We ran HSEsol+SOC on WMoCr (P3m1) and found that its calculated band gap is 0.00 eV.
We ran GGA-PBEsol on C1 Ga1 Mn1 Ti1(10-10) (P63mc, No. 186) (thickness t = 10.2 Å) and found that its mean distance to the nearest neighbour is 2.090 Å, its distance between the film's outermost nuclei is 9.662 Å and its shortest distance between two atoms is 1.848 Å.
We ran r²SCAN on Au1 P4 Sn5(001) (I4/mmm, No. 139) (thickness t = 13.8 Å) and found that its work function is 4.10 eV.
We ran GGA-PBEsol on a neutral Zr interstitial in Pd4 Sb4 Zr3 (P1, No. 1) (33-site supercell) and found that its density of states within about 0.4 eV of the Fermi level is 0.446 states/eV per atom.
When a neutral O vacancy defect (next to 1 Ge and 2 Sn) in ordered Sn0.5Ge0.5O2 (C2/m, No. 12) (36-atom cell, μi = μi(pure element)) is calculated with r2SCAN+rVV10 (remark: doubtful: it includes the strain energy of another functional's geometry), the formation energy is 4.63 eV.
When a neutral Mg vacancy defect in Mg2 Ti1 Zr2 (I4/mmm, No. 139) (65-site supercell) is calculated with DFT-LDA, the density of states within about 0.4 eV of the Fermi level is 0.774 states/eV per atom.
We ran GGA-PBEsol on Au3 V2(110) (P4/nmm, No. 129) (thickness t = 9.3 Å) (remark: not the ground state; doubtful: the cells may be in different spin or electronic states, so their differences needn't come from the stated change) and found that its density of states within about 0.2 eV of the Fermi level is 1.065 states/eV per atom and its spin polarisation near the Fermi level is 18.45 %.
When ordered Cd0.5Zn0.5S(010) (Pmc21, No. 26) (thickness t = 6.9 Å) is calculated with r2SCAN+D3(BJ), the surface energy is 0.58 J/m2.
We ran r²SCAN on Ca3 Ge2 In3 Ni1(10-10) (P-62m, No. 189) (thickness t = 18.9 Å) and found that its mean distance to the nearest neighbour is 2.872 Å, its distance between the film's outermost nuclei is 17.82 Å and its shortest distance between two atoms is 2.767 Å.
We ran r2SCAN-L on Cl1 Cs1 F6 (R-3, No. 148) (remark: doubtful) and found that its hole mass (harmonic mean over directions) is 4.899 m_e.
When Mn1 Pd10(001) (C2/m, No. 12) (thickness t = 5.9 Å) is calculated with PET-OMat-S (machine-learned potential), the surface energy is 1.60 J/m2.
We ran r2SCAN+rVV10 on a substitutional Br impurity at the O site in GeO (germanous oxide) (Pca21, No. 29) (1/16 substitution) and found that its lattice constant a is 5.281 Å, its lattice constant b is 5.416 Å, its lattice constant c is 4.788 Å, its mean distance from the doped site to its 3 nearest neighbours is 2.799 Å and its change in volume per atom is 8.468 %.
When Nb5 Se4 (I4/m, No. 87) is calculated with r2SCAN+D3(BJ)-ATM, the density of states within about 0.4 eV of the Fermi level is 0.510 states/eV per atom.
We ran r2SCAN+rVV10 on Ni3 Ru1 Y4 (P4/mmm, No. 123) and found that its density of states within about 0.2 eV of the Fermi level is 0.525 states/eV per atom.
We ran HSE on Sc3 Se2 Si1(100) (Immm, No. 71) (thickness t = 7.6 Å) (remark: doubtful: it includes the strain energy of another functional's geometry) and found that its surface energy is 1.24 J/m2.
When Sc5 Si3 (P63/mcm, No. 193) is calculated with HISS, the density of states within about 0.4 eV of the Fermi level is 0.410 states/eV per atom.
We ran DFT-LDA on a substitutional Zn impurity at the Al site (site 3 of 5) in Al5 As2 In1 Sb4 (P3m1, No. 156) (1/20 substitution) and found that its calculated widest gap near the Fermi level is 0.241 eV and its calculated gap between filled and empty levels is 0.000 eV.
When Fe2Co3Ni4 (C2/m) is calculated with SevenNet-l3i5 (machine-learned potential) (remark: doubtful: it relaxed to a cell whose proportions differ from the given one's by over 8%; without LO-TO splitting), the highest zone-center phonon is 261 cm-1.
When a neutral Fe vacancy defect in Al8 Ca1 Fe4 (I4/mmm, No. 139) (26-atom cell, μi = μi(pure element)) is calculated with GGA-PBEsol (remark: doubtful: it relaxed to a cell whose proportions differ from the given one's by over 8%), the formation energy is 1.88 eV.
When Al4 Ir1 Pd3 (R3, No. 146) is calculated with GGA-PBEsol, the density of states within about 0.4 eV of the Fermi level is 0.386 states/eV per atom.
We ran rMS-RPBEl on a substitutional Zn impurity at the In site in Cu1 In2 Mn1 S4 (I-42m, No. 121) (1/8 substitution) and found that its largest spin moment on one atom is 4.280 μB.
When Nb2 Ta3 Te4 (Cm, No. 8) is calculated with MS1 (remark: doubtful: it includes the strain energy of another functional's geometry), the energy of mixing from Nb5Te4 and Ta5Te4 in the I4/m structure is 16.52 meV/atom.
When Al2 Fe1 Li1 O6(010) (C2/m, No. 12) (thickness t = 8.4 Å) is calculated with HSE (remark: not the ground state), the magnetic moment is 0.30 μB/atom.
When Be2AsN3 (Cmc21) is calculated with HSE, the volume is 8.5 Å³/atom.
When the (100) surface of Cd4SSe2Te (I-42m) (6.1 Å film) is calculated with HISS, the calculated band gap is 3.37 eV.
We ran rVV10 on a neutral Se vacancy defect (site 1 of 3) in Ge6 Se3 Sn1 Te4 (Cm, No. 8) (42-site supercell) and found that its mean outward shift of the defect site's first shell of neighbours is -0.106 Å and its largest shift of a host atom is 0.307 Å.
We ran MS-PBEl on a substitutional Al impurity at the Ge site (site 1 of 2) in Bi1 Ge2 Sc1 Te5 (R3m, No. 160) (Al doping level: 25%) and found that its density of states within about 0.4 eV of the Fermi level is 0.309 states/eV per atom.
When a neutral Cu vacancy (site 4 of 4) in Cu9ZnGa2 (P4/mmm) (48-atom cell, from the pure elements) is calculated with HSE (remark: doubtful: it includes the strain energy of another functional's geometry), the formation energy is 0.78 eV.
We ran HSE on the (100) surface of Be3ZnO4 (I-42m) (10.0 Å film) and found that its calculated smallest direct gap is 1.989 eV.
When the (110) surface of Co2Hf3Si4 (C2/m) (3.6 Å film) is calculated with HSE (remark: doubtful: it includes the strain energy of another functional's geometry), the surface energy is 2.14 J/m2.
When a nanosheet of Hf2 Se2 Te4 Ti1 (C2/m, No. 12) (1 layer thick) is calculated with r2SCAN+D3(BJ), the mean distance to the nearest neighbour is 2.709 Å, the height between the outermost atoms is 3.632 Å, the lattice constant a is 3.828 Å and the lattice constant b is 19.95 Å.
We ran HSE on a neutral In vacancy defect in InAsO4 (indium orthoarsenate) (Cmcm, No. 63) (36-site supercell) (remark: doubtful) and found that its calculated widest gap near the Fermi level is 1.797 eV.